DFT results

Compound  Symmetry  System  Method  Remark  Result
Mg₂(AsO₄)F  No. 9  -  r2SCAN meta-GGA  -  refractive indices for light polarised (at θ = 89° from z and φ = 180° from x) 1.618; refractive indices for light polarised (along b) 1.620; refractive indices for light polarised (at θ = 1° from z and φ = 0° from x) 1.646
BaBr₂·2H₂O  No. 15  -  r2SCAN meta-GGA  -  computed least direct gap 5.16 eV
benitoite-type KMgP₃O₉  -  -  r2SCAN meta-GGA  -  strongest infrared line 1262 cm-1; strongest infrared line's intensity 1924 km/mol; total infrared intensity 8884 km/mol; highest polar longitudinal frequency 1351 cm-1
perovskite YTiO3  Pnma  -  r2SCAN+U  -  isochoric specific heat at 298 K 0.532 J/(g K)
Cu₃PSe₃S  No. 8  -  r2SCAN meta-GGA  -  mean electronic permittivity 12.63
CdInSbSe  No. 160  evaluated at temperature T = 600 K  r2SCAN+rVV10  -  frequency below which heat is carried (50%) 28 cm-1; frequency below which heat is carried (90%) 63 cm-1
Ba₂LaAg₅Se₆  No. 12  -  r2SCAN + SOC  -  undoped Seebeck coefficient with scattering by density of states (900 K) -481 μV/K
Zn₄(P₂S₆)₃  No. 12  -  r2SCAN+rVV10  -  mean phonon frequency (Zn) 144 cm-1; mean phonon frequency (P) 406 cm-1; mean phonon frequency (S) 254 cm-1
MgSeO₃ (magnesium selenite)  No. 62  holes  r2SCAN + SOC  -  Seebeck coefficient at 900 K (doping 1e+18 per cm³) 797 μV/K; Seebeck coefficient at 900 K (doping 1e+19 per cm³) 599 μV/K; Seebeck coefficient at 900 K (doping 1e+20 per cm³) 401 μV/K; Seebeck coefficient at 900 K (doping 1e+21 per cm³) 207 μV/K
Ca₄Al₆CrO₁₆  No. 82  -  r2SCAN meta-GGA  -  largest Pockels coefficient 1.17 pm/V; largest n3r 5.08 pm/V; largest n3r over the permittivity along the field 0.64 pm/V
In(TeO₃)Cl  No. 14  evaluated at temperature T = 600 K  r2SCAN+rVV10  -  median free path (heat carriers) 27 nm; median speed (heat carriers) 2.5 km/s; median lifetime (heat carriers) 8.8 ps
HfMoAs  No. 189  -  PBEsol + SOC  -  resistivity at 300 K 65 μΩ cm
PdV₂O₆  No. 15  evaluated at temperature T = 600 K  r2SCAN meta-GGA  -  frequency below which heat is carried (50%) 71 cm-1; frequency below which heat is carried (90%) 691 cm-1
LiVO2(TeO3)  P212121  -  r2SCAN meta-GGA  signs depend on the cell's orientation  piezoelectric stress coefficient (e14) -0.77 C/m²; piezoelectric stress coefficient (e25) -0.30 C/m²; piezoelectric stress coefficient (e36) -0.49 C/m²
Ba2LaInS5  Cmc21  -  r2SCAN+rVV10  -  isochoric specific heat at 298 K 0.306 J/(g K)
GdNiSb  No. 216  evaluated at temperature T = 600 K  r2SCAN meta-GGA  -  frequency below which heat is carried (50%) 72 cm-1; frequency below which heat is carried (90%) 135 cm-1